formula & symmetry & functional & V/N [Å³/atom] \\
\hline
ScZr2Te & I-4 & r2SCAN meta-GGA & 23.0 \\